InGaZnO4 in the amorphous state, Zn atom (bonded to 3 O and 1 H; to 4 O without the defect; 1.69 Å from the defect) at interstitial H (charge -1; as H on metal; nearest metals Zn at 1.7 Å, Zn at 1.7 Å, Ga at 2.8 Å, Zn at 3.4 Å and Ga at 3.5 Å); DFT-r2SCAN (remark: not checked against measurements; a learned potential made the glass; usually not the lowest form at this charge; includes a lasting rearrangement of the glass; without the cell's charged background, about 0.2 eV higher per unit of positive charge; with the core hole its sign may differ); initial-state Zn 1s binding-energy shift (relative to its element's mean in the defect-free film) 0.40 eV; initial-state Zn 1s binding-energy shift (relative to the same atom without the defect) 0.45 eV